- cubic TiCrNiAl (space group F-43m, cubic), uniaxial strain ε = +2.4% along [001]: r2SCAN lowest optical phonon at the zone centre (negative if imaginary) 137.6 cm⁻¹
- cubic Sr6ZrO8 (space group Fm-3m, cubic): LDA mean electronic relative permittivity 3.696, long-wavelength refractive index (mean over directions) 1.922, birefringence (extraordinary less ordinary index) 0.000
- BaSeBr (space group Immm): r2SCAN (remark: without LO-TO splitting) highest zone-center phonon 274 cm⁻¹
- Cu3Ga3SiSe8 (space group P-4): r2SCAN volume 22.4 Å³ per atom